Simulation summary

compound	symmetry	case	theory	result
ordered Ga₀.₂₅Sc₀.₂₅In₀.₅N	Cm	-	MACE-MPA-0 (machine-learned potential)	lowest optical phonon at the zone centre (negative if imaginary) 80.01 cm⁻¹
yttrium aluminum oxide Y₆Al₂O	Fm3̄m	-	GGA-PBEsol	lowest optical phonon at the zone centre (negative if imaginary) 50.28 cm⁻¹; electron-phonon coupling constant λ 0.343; electrons' mean free path at 300 K 5.499 nm
magnesium molybdenum selenide MgMoSe₄	P2/c	-	GGA-PBEsol	lowest optical phonon at the zone centre (negative if imaginary) 19.95 cm⁻¹
SiGe₄C	P3m1	-	DFT-LDA	lowest optical phonon at the zone centre (negative if imaginary) 67.82 cm⁻¹
YIr3B2	P6/mmm	-	GGA-PBEsol	lowest optical phonon at the zone centre (negative if imaginary) 56.29 cm⁻¹
PdAu2Zn2	R-3m	-1% biaxial strain in the (0001) plane	r²SCAN	lowest optical phonon at the zone centre (negative if imaginary) 95.91 cm⁻¹
Al₂InPAs₂	Cm	-	GGA-PBEsol	lowest optical phonon at the zone centre (negative if imaginary) 68.37 cm⁻¹; mean lattice thermal conductivity at 300 K 18.89 W/(m K); mean lattice thermal conductivity at 300 K with a single isotope of each element 18.91 W/(m K)
Sc₃GeSe₂	Immm	-	HSE12	lowest optical phonon at the zone centre (negative if imaginary) 110.1 cm⁻¹
B₄P₂AsSb	Amm2	under 7.5 GPa pressure	GGA-PBEsol	lowest optical phonon at the zone centre (negative if imaginary) 108.1 cm⁻¹; mean lattice thermal conductivity at 300 K 242.7 W/(m K); mean lattice thermal conductivity at 300 K with a single isotope of each element 288.8 W/(m K)
Ti₂SiAsTe₂	P4̄m2	-	r2SCAN+D3(BJ)	lowest optical phonon at the zone centre (negative if imaginary) 71.31 cm⁻¹
AgZn2Al	Pmmn	-	GGA-PBEsol	lowest optical phonon at the zone centre (negative if imaginary) 52.04 cm⁻¹; electron-phonon coupling constant λ 0.321; electrons' mean free path at 300 K 17.04 nm
Ag2Sb	Fm-3m	-	SevenNet-l3i5 (machine-learned potential)	lowest optical phonon at the zone centre (negative if imaginary) 67.35 cm⁻¹
lanthanum cobalt silicide LaCoSi	I4₁md	-	r²SCAN	lowest optical phonon at the zone centre (negative if imaginary) 44.15 cm⁻¹
Ta2IrAl3	P63/mmc	-	GGA-PBEsol	lowest optical phonon at the zone centre (negative if imaginary) 54.78 cm⁻¹; resistivity from phonons at 300 K (in the basal plane) 67.56 μΩ cm; resistivity from phonons at 300 K (along c) 31.45 μΩ cm; electron-phonon coupling constant λ 0.477; electrons' mean free path at 300 K 3.934 nm
Ta₂Hf₂CN₃	Pmmm	-	PET-MAD-S 1.6 (machine-learned potential)	lowest optical phonon at the zone centre (negative if imaginary) 27.49 cm⁻¹
ZrHf₂Se₄Te₂	P3m1	-	rVV10	lowest optical phonon at the zone centre (negative if imaginary) 17.72 cm⁻¹
phi-AgIn2	I4/mcm	at 1 GPa	r²SCAN	lowest optical phonon at the zone centre (negative if imaginary) 47.17 cm⁻¹
KAgZrF6	P312	-	GGA-PBEsol	lowest optical phonon at the zone centre (negative if imaginary) 23.34 cm⁻¹; mean electronic relative permittivity 2.160; long-wavelength refractive index (mean over directions) 1.470; birefringence (extraordinary less ordinary index) -0.086
lead tin bromide Pb₂SnBr₆	R3̄m	under 2 GPa pressure	rVV10	lowest optical phonon at the zone centre (negative if imaginary) 24.92 cm⁻¹
MnNiAl intermetallic	P4/nmm	-	PET-OMat-S (machine-learned potential)	lowest optical phonon at the zone centre (negative if imaginary) 149.6 cm⁻¹
NbWMo₂ intermetallic	F4̄3m	-	PET-OMAD-S (machine-learned potential)	lowest optical phonon at the zone centre (negative if imaginary) 180.9 cm⁻¹
downeyite (SeO₂)	-	-	HSE06+D3(BJ)	lowest optical phonon at the zone centre (negative if imaginary) 45.29 cm⁻¹
indium tin antimonide In₄SnSb	P4mm	-	r²SCAN	lowest optical phonon at the zone centre (negative if imaginary) -35.10 cm⁻¹
KRb3Pd2H4	Amm2	-2.4% uniaxial strain along [010], other dimensions held	MACE-MPA-0 (machine-learned potential)	lowest optical phonon at the zone centre (negative if imaginary) 44.29 cm⁻¹
calcium cadmium oxide CaCdO₂	P3₁21	-	PBEsol0+SOC	lowest optical phonon at the zone centre (negative if imaginary) 49.55 cm⁻¹
VRh₂Ir intermetallic	P4/mmm	-	GGA-PBEsol	lowest optical phonon at the zone centre (negative if imaginary) 124.4 cm⁻¹; resistivity from phonons at 300 K (in the basal plane) 10.66 μΩ cm; resistivity from phonons at 300 K (along c) 9.944 μΩ cm; electron-phonon coupling constant λ 0.272; electrons' mean free path at 300 K 10.53 nm
CdZn7O8	P3m1	-	r²SCAN	lowest optical phonon at the zone centre (negative if imaginary) 29.19 cm⁻¹; mean lattice thermal conductivity at 300 K 15.75 W/(m K); lattice thermal conductivity across the c axis at 300 K 19.63 W/(m K); lattice thermal conductivity along the c axis at 300 K 7.996 W/(m K); mean lattice thermal conductivity at 300 K with a single isotope of each element 16.96 W/(m K)
InGa3N4	R3m	-	r²SCAN	lowest optical phonon at the zone centre (negative if imaginary) 76.15 cm⁻¹
strontium calcium sulfide SrCa₂S₃	P3̄m1	-	PET-OMat-S+D3(BJ) (machine-learned potential)	lowest optical phonon at the zone centre (negative if imaginary) 107.3 cm⁻¹; mean lattice thermal conductivity at 300 K 9.414 W/(m K); lattice thermal conductivity across the c axis at 300 K 10.32 W/(m K); lattice thermal conductivity along the c axis at 300 K 7.597 W/(m K); mean lattice thermal conductivity at 300 K with a single isotope of each element 9.698 W/(m K)
MgHg2Zn3S6	P3m1	at 2 GPa	PET-MAD-S 1.6 (machine-learned potential)	lowest optical phonon at the zone centre (negative if imaginary) 18.89 cm⁻¹
ilmenite SnZnO₃	-	+3.6% [0001] uniaxial strain, lateral dimensions fixed	r²SCAN	lowest optical phonon at the zone centre (negative if imaginary) 100.5 cm⁻¹
ordered Ga₀.₈Al₀.₂Sb₀.₈As₀.₂	I4̄m2	-	MACE-MPA-0 (machine-learned potential)	lowest optical phonon at the zone centre (negative if imaginary) 46.78 cm⁻¹